First-principles data

## fluorinated m-ZrO₂(1̄11), F areal density 18.0 × 10¹⁴ cm⁻², ligand transfer F* + Zn(C2H5)2 → C2H5* + ZnF(C2H5), which hands C2H5 to a top Zr atom (originally bonded to 5 F and 3 O), 1.33 nm² surface cell
transition-state theory on RPBE//r²SCAN+rVV10 results
remark: r2SCAN+rVV10 missed its lab check on barriers; the starting site has a lower form; the surface is metastable, as it has a lower form
log10 of the rate per empty site in s⁻¹ for gas-phase reactant at 1 Torr crossing the barrier at 150 °C: -22.8
log10 of the rate per empty site in s⁻¹ for gas-phase reactant at 1 Torr crossing the barrier at 250 °C: -18.6
log10 of the rate per empty site in s⁻¹ for gas-phase reactant at 1 Torr crossing the barrier at 350 °C: -15.7

## SiH₄_ad on the Si termination of tetragonal WSi₂(112) already bearing O adatoms at an areal density of 14.5 nm⁻², surface cell area 1.24 nm²
rev-vdW-DF2 results
remark: this method missed its lab check on clean surfaces; the surface itself rearranges; the layer has a lower arrangement that the search missed; may include a further rebuilding of the surface
energy of adsorption (negative = exothermic): -0.34 eV

## hydroxylated α-Al₂O₃(0001) surface with 5.1 terminal and 5.1 bridging OH groups per nm², N atom (in C4H13N2Si; bonded to 2 C and Si) of the adsorbed product of the step O-H* + SiH(NMe2)3 → O-SiH(NMe2)2* + HNMe2, surface coverage 0.73 nm⁻²
r²SCAN ΔSCF on r²SCAN+rVV10 geometries results
remark: its lab check passed, but had no case like this; the product may have lower forms
N 1s BE (vs. E_vac of the adsorbate-free surface, one-point calibration to experiment): 403.89 eV

## interstitial Ni in amorphous Si₂N₂O, q = +1, midgap Fermi level, mean over the most stable site in each supercell
PBEsol on r²SCAN geometries results
remark: not checked against measurements; a learned potential made the glass; the guest binds to a flaw of the glass in some cells
solution energy referenced to bulk Ni: 2.32 eV
insertion energy relative to an isolated Ni atom: -3.14 eV

## the aqueous oxidation of the Si-Si bond of SiH2F-SiH3 (a cluster model of silicon) by ClO⁻, 3 further explicit waters, etchant at 1 mol/L, multistep oxidation
DLPNO-CCSD(T)/CBS//B3LYP-D4 plus ωB97M-V/SMD solvation results
remark: this method missed its lab check; the change with temperature is unreliable; rough, as its top isn't a saddle; only the oxidant's O transfer was searched, and its Cl transfer may be much faster
log₁₀(k_TST/s⁻¹) per bond (80 °C, [etchant] = 1 M): 4.8

## substitutional C on an O site near the amorphous SiO₂/amorphous InGaZnO₄ interface, 1.7 Å deep in a-InGaZnO₄, measured from interface 1
r2SCAN results
remark: one site in one model; shallow levels aren't counted; includes a wider rearrangement of the stack; its depth differs with its charge
stable charge state q for any E_F in the a-InGaZnO₄ gap: 6 e

## c-In₂O₃, Zn–Zn complex (Zn_In–Zn_In), minimum-energy configuration at every charge state
DD-r²SCAN results
remark: not checked against measurements
relaxation volume ΔV_rel of the 0 charge state: -6.4 Å^3
min. slope of formation energy vs. (001) biaxial tensile strain across orientational variants of the defect, charge 0: 26 meV/%
max. slope of formation energy vs. (001) biaxial tensile strain across orientational variants of the defect, charge 0: 169 meV/%
minimum ∂E_form/∂ε over orientations, uniaxial tension along [110] with lateral relaxation, charge state 0: -9 meV/%
rate of change of the formation energy with uniaxial-stress tensile strain along [110], q = 0, highest value over orientations: 96 meV/%

## Fe_Ga with added H near the a-HfO₂/a-InGaZnO₄ interface, 2.9 Å deep in a-InGaZnO₄, measured from interface 1
HISS results
remark: one site in one model; shallow levels aren't counted
thermodynamically stable charge state with E_F at the valence band maximum of amorphous InGaZnO₄: 2 e
charge state of lowest formation energy at the conduction band minimum of amorphous InGaZnO₄: 0.00 e